crystal	system	method	remark	result
all-amorphous Al₂O₃-on-InGa₃Zn₂O₈ stack	O vacancy with added S (charge +2; 1.4 Å into the amorphous InGa3Zn2O8 from the interface; nearest its centre are S at 0.0 Å, O at 1.7 Å and Al at 2.3 Å) in a stack	PBEsol on HSE06 geometries	atoms' shifts narrowly missed their lab check; one small model of the interface; includes a wider rearrangement of the stack; an unsure alignment; atoms move off their sites	initial-state Al 2p binding-energy shift caused by the defect (one atom 3.0 Å from the defect's centre) 0.42 eV; initial-state O 1s binding-energy shift caused by the defect (one atom 3.0 Å from the defect's centre) 0.09 eV; initial-state O 1s binding-energy shift caused by the defect (one atom 3.1 Å from the defect's centre) -0.04 eV; initial-state O 1s binding-energy shift caused by the defect (one atom 3.2 Å from the defect's centre) 0.25 eV; initial-state Al 2p binding-energy shift caused by the defect (one atom 3.2 Å from the defect's centre) 1.13 eV; initial-state O 1s binding-energy shift caused by the defect (one atom 3.3 Å from the defect's centre) 0.34 eV
Al2O3 on As-terminated In0.5Ga0.5As(001)	As dangling bond (backed by one Al, one Ga and one In) with added OH (charge -2; 0.1 Å into the In0.5Ga0.5As from the interface; nearest its centre are H at 1.2 Å, O at 1.3 Å and Al at 1.6 Å) in a stack	PBEsol on HSE06 geometries	atoms' shifts narrowly missed their lab check; one small model of the interface; the alloy is an ordered stand-in; the passivant doesn't stay bonded at the defect; the defect has rebonded away from its first site	initial-state Al 2p binding-energy shift caused by the defect (one atom 1.6 Å from the defect's centre) -0.73 eV; initial-state As 3d binding-energy shift caused by the defect (one atom 2.3 Å from the defect's centre) -1.08 eV; initial-state O 1s binding-energy shift caused by the defect (one atom 2.5 Å from the defect's centre) -0.53 eV; initial-state O 1s binding-energy shift caused by the defect (one atom 3.0 Å from the defect's centre) -0.75 eV; initial-state Ga 2p binding-energy shift caused by the defect (one atom 3.1 Å from the defect's centre) -0.43 eV; initial-state O 1s binding-energy shift caused by the defect (one atom 3.1 Å from the defect's centre) -0.60 eV
Al₂O₃ on (0001)-oriented Al₀.₂₅Ga₀.₇₅N	O vacancy (charge 0; 3.0 Å into the amorphous Al2O3 from the interface at the Ga face (0001) of Al0.25Ga0.75N; nearest its centre are Al at 1.9 Å, Al at 2.0 Å and Al at 2.0 Å) in a stack	PBEsol on HSE06 geometries	atoms' shifts narrowly missed their lab check; one small model of the interface; the glass has partly ordered	initial-state Al 2p binding-energy shift caused by the defect (one atom 2.6 Å from the defect's centre) 0.07 eV; initial-state O 1s binding-energy shift caused by the defect (one atom 2.7 Å from the defect's centre, the lower in value of 2 sorts there) -0.07 eV; initial-state O 1s binding-energy shift caused by the defect (one atom 2.7 Å from the defect's centre, the higher in value of 2 sorts there) 0.11 eV; initial-state O 1s binding-energy shift caused by the defect (one atom 2.8 Å from the defect's centre) 0.03 eV; initial-state O 1s binding-energy shift caused by the defect (one atom 2.9 Å from the defect's centre, the lower in value of 2 sorts there) -0.10 eV; initial-state O 1s binding-energy shift caused by the defect (mean over 2 atoms 2.9 Å from the defect's centre, the higher in value of 2 sorts there) 0.08 eV
Al₂O₃ on (001)-oriented Si	O vacancy (charge 0; 6.7 Å into the amorphous Al2O3 from the interface; nearest its centre are Al at 1.6 Å, Al at 1.6 Å and O at 2.4 Å) in a stack	PBEsol on HSE06 geometries	atoms' shifts narrowly missed their lab check; one small model of the interface; includes a wider rearrangement of the stack	initial-state Al 2p binding-energy shift caused by the defect (one atom 1.6 Å from the defect's centre, the lower in value of 2 sorts there) -0.68 eV; initial-state Al 2p binding-energy shift caused by the defect (one atom 1.6 Å from the defect's centre, the higher in value of 2 sorts there) -0.31 eV; initial-state O 1s binding-energy shift caused by the defect (one atom 2.4 Å from the defect's centre) 0.08 eV; initial-state O 1s binding-energy shift caused by the defect (one atom 2.5 Å from the defect's centre) 0.46 eV; initial-state O 1s binding-energy shift caused by the defect (one atom 2.7 Å from the defect's centre, the lower in value of 2 sorts there) -0.01 eV; initial-state O 1s binding-energy shift caused by the defect (one atom 2.7 Å from the defect's centre, the higher in value of 2 sorts there) 0.72 eV
all-amorphous Al₂O₃-on-In₃GaZn₂O₈ stack	O vacancy (charge 0; 5.2 Å into the amorphous Al2O3 from the interface; nearest its centre are Al at 1.6 Å, Al at 2.0 Å and Al at 2.1 Å) in a stack	PBEsol on HSE06 geometries	atoms' shifts narrowly missed their lab check; one small model of the interface	initial-state Al 2p binding-energy shift caused by the defect (one atom 1.6 Å from the defect's centre) -0.05 eV; initial-state Al 2p binding-energy shift caused by the defect (one atom 2.0 Å from the defect's centre) 0.08 eV; initial-state Al 2p binding-energy shift caused by the defect (one atom 2.1 Å from the defect's centre, the lower in value of 2 sorts there) 0.14 eV; initial-state Al 2p binding-energy shift caused by the defect (one atom 2.1 Å from the defect's centre, the higher in value of 2 sorts there) 0.20 eV; initial-state O 1s binding-energy shift caused by the defect (mean over 2 atoms 2.5 Å from the defect's centre) 0.38 eV; initial-state O 1s binding-energy shift caused by the defect (one atom 2.7 Å from the defect's centre, the lower in value of 2 sorts there) 0.03 eV
orthorhombic Hf₀.₅Zr₀.₅O₂(100)/amorphous Al₂O₃ stack	O vacancy (charge -1; spin moment 1 μB; at the interface; nearest its centre are Al at 2.1 Å, Hf at 2.1 Å and Zr at 2.1 Å) in a stack	PBEsol on HSE06 geometries	atoms' shifts narrowly missed their lab check; one small model of the interface; the alloy is an ordered stand-in	initial-state Al 2p binding-energy shift caused by the defect (one atom 2.7 Å from the defect's centre) -0.32 eV; initial-state O 1s binding-energy shift caused by the defect (one atom 2.7 Å from the defect's centre, the lower in value of 2 sorts there) -0.22 eV; initial-state O 1s binding-energy shift caused by the defect (mean over 2 atoms 2.7 Å from the defect's centre, the higher in value of 2 sorts there) -0.05 eV; initial-state O 1s binding-energy shift caused by the defect (one atom 2.8 Å from the defect's centre) -0.12 eV; initial-state O 1s binding-energy shift caused by the defect (one atom 2.9 Å from the defect's centre) -0.22 eV; initial-state O 1s binding-energy shift caused by the defect (one atom 3.1 Å from the defect's centre) -0.38 eV
all-amorphous Al₂O₃-on-InGaZnO₄ stack	In on Al's site (charge 0; 1.4 Å into the amorphous Al2O3 from the interface; nearest its centre are In at 0.0 Å, O at 2.0 Å and O at 2.0 Å) in a stack	PBEsol on HSE06 geometries	atoms' shifts narrowly missed their lab check; one small model of the interface; includes a wider rearrangement of the stack; atoms move off their sites	initial-state Al 2p binding-energy shift caused by the defect (one atom 3.1 Å from the defect's centre, the lower in value of 2 sorts there) -0.25 eV; initial-state Al 2p binding-energy shift caused by the defect (one atom 3.1 Å from the defect's centre, the higher in value of 2 sorts there) 0.08 eV; initial-state Al 2p binding-energy shift caused by the defect (one atom 3.2 Å from the defect's centre, the lower in value of 2 sorts there) -0.07 eV; initial-state Al 2p binding-energy shift caused by the defect (one atom 3.2 Å from the defect's centre, the higher in value of 2 sorts there) 0.22 eV; initial-state Al 2p binding-energy shift caused by the defect (one atom 3.3 Å from the defect's centre, the lower in value of 2 sorts there) 0.07 eV; initial-state Al 2p binding-energy shift caused by the defect (one atom 3.3 Å from the defect's centre, the higher in value of 2 sorts there) 0.13 eV
all-amorphous Al₂O₃-on-SiO₂ stack	O vacancy (charge 0; 3.7 Å into the amorphous Al2O3 from the interface; nearest its centre are Al at 1.5 Å, Al at 1.6 Å and Al at 1.8 Å) in a stack	PBEsol on HSE06 geometries	atoms' shifts narrowly missed their lab check; one small model of the interface	initial-state Al 2p binding-energy shift caused by the defect (one atom 1.5 Å from the defect's centre) -0.05 eV; initial-state Al 2p binding-energy shift caused by the defect (one atom 1.6 Å from the defect's centre) -0.01 eV; initial-state Al 2p binding-energy shift caused by the defect (one atom 1.8 Å from the defect's centre) 0.30 eV; initial-state O 1s binding-energy shift caused by the defect (one atom 2.4 Å from the defect's centre) 0.30 eV; initial-state O 1s binding-energy shift caused by the defect (one atom 2.5 Å from the defect's centre) 0.16 eV; initial-state O 1s binding-energy shift caused by the defect (mean over 2 atoms 2.7 Å from the defect's centre, the 3rd highest in value of 3 sorts there) -0.04 eV